Computed values

monoclinic HfO2 in No. 14, defect pair of H in an interstitial position and an Al dopant on a Hf site (H(i)–Al(Hf)) by HSE06 (remark: the host may rearrange around Al_Hf(+1)) => binding energy (positive if they attract) (Fermi level at the host's own trapped hole's level) 0.04 eV